| formula | case | functional | Zr mean bond length (domain interior) [Å] | mean bond distance around Zr atoms at the domain wall [Å] | mean bond length lav of Zr at the top of the barrier to domain-wall motion [Å] |
|---|---|---|---|---|---|
| 180° wall with an (100) wall plane in the polar o-phase (Pca2_1) of ZrO₂ | with the tetragonal pattern reversed and the polar layers in register | r2SCAN+rVV10 | 2.160 | 2.172 | 2.162 |